HSE06 ΔSCF on r²SCAN geometries run on α-quartz SiO2 [P3221], Hf on Si's site next to interstitial Li, charge +1, atom: O with 1 Si at 1.63 Å, 1 Hf at 1.97 Å and 1 Li at 1.98 Å, 2.0 Å from the defect (remark: such values missed their lab check) finished: core-level O 1s binding-energy shift (relative to the perfect crystal) = 0.60 eV
HSE06 ΔSCF on r²SCAN+rVV10 geometries run on hydroxylated monoclinic HfO2(001) surface (7.6 bridging OH/nm²), O atom (bonded to H and C, and to Hf of the surface; donating an H bond to O) of intact adsorbed iPrOH, θ = 0.95 nm⁻² (remark: not checked against measurements) finished: core-level O 1s binding-energy shift (relative to O bonded to H and C in gaseous iPrOH) = -0.12 eV
HSE06 ΔSCF on r²SCAN+rVV10 geometries run on hydroxylated monoclinic ZrO2(-111) surface (4.5 bridging OH/nm²), O atom (bonded to C and Hf, and to Zr of the surface) of intact adsorbed Hf(MeCp)2Me(OMe), θ = 0.75 nm⁻² (remark: not checked against measurements) finished: core-level O 1s binding-energy shift (relative to O bonded to C and Hf in gaseous Hf(MeCp)2Me(OMe)) = -0.59 eV
LAK ΔSCF on r²SCAN geometries run on amorphous In-Ga-Zn oxide (In:Ga:Zn = 2:1:1), O atom (neighbours Ga at 1.79 Å (which has 4 O), Ga at 1.89 Å (5 O), In at 2.13 Å (6 O); 3.44 Å from the defect) at an O vacancy holding two H (charge 0; as two H on metals; the missing O was bonded to 1 In, 2 Ga and 1 Zn; nearest metals Ga at 1.7 Å, Zn at 1.8 Å, In at 2.2 Å, Ga at 3.1 Å and In at 3.7 Å) (remark: not checked against measurements; a learned potential made the glass) finished: core-level O 1s binding-energy shift (relative to its element's mean in the defect-free film) = -0.30 eV